Simulation summary

Within r²SCAN+D3(BJ), diantimony trisulfide (space group P2₁/c, no. 14) is found to have an average Sb-site bond length (3 nearest neighbors) of 2.486 Å.
ordered Si₀.₅Ge₂.₅Sb₄ (space group Cc, no. 9) was studied in r2SCAN meta-GGA, where its average Sb-site bond length (3 nearest neighbors) equals 2.700 Å.